| Compound | System | Theory | Remark | h_P above the clean-surface top atomic plane [Å] | P displacement from the ideal lattice site [Å] | Shortest d(P–Si) [Å] | net Bader charge of P [e] | Largest host-lattice atomic displacement u_max [Å] |
|---|---|---|---|---|---|---|---|---|
| P_Mo defect 2.4 Å beneath the Si-terminated hexagonal MoSi2(10-11) surface | P shifts off the site during geometry optimization | rev-vdW-DF2 | metastable, as a structure with a displaced host atom lies lower | -0.87 | 1.72 | 2.21 | -1.22 | 0.97 |